DFT results

Formula  System  Functional  Remark  Log10 of the uptake rate on H-terminated Si(110) over that on SiO2 (400 °C)  Log10 of the uptake rate on H-terminated Si(110) over that on SiO2 (500 °C)  Log10 of the uptake rate on H-terminated Si(110) over that on SiO2 (600 °C)
Si(110), with one H on each top Si atom versus amorphous SiO2 with 4.1 OH per nm²  initial uptake of SiH4 with no inhibitor, under 10 Pa of precursor  transition-state theory on HSE06-D3(BJ)//r2SCAN+rVV10 (no better than guessing on published processes)  r2SCAN+rVV10 missed its lab check on sticking probabilities; first steps on ideal surfaces, not a film's selectivity; one patch of a glass that a learned potential made; the slab has a lower form; this approach missed its lab check on selectivity; uptake on H-terminated Si(110) may be too low  -7.3  -6.1  -5.2